DFT results

AgIn3P2Se2 (P-4m2)
functional: hybrid DFT (HSE06)
calculated least direct gap: 0.94 eV

Be4Te3Se (#121)
functional: hybrid DFT (HSE06)
calculated least direct gap: 2.74 eV

zircon-type ScAsO4 (I41/amd)
functional: hybrid DFT (HSE06)
calculated least direct gap: 5.99 eV
calculated band gap with spin-orbit coupling: 5.99 eV

rock-salt GaN
functional: hybrid DFT (HSE06)
calculated least direct gap: 4.14 eV
expt.: GaN (P63mc): band gap 3.45 eV (298 K, direct)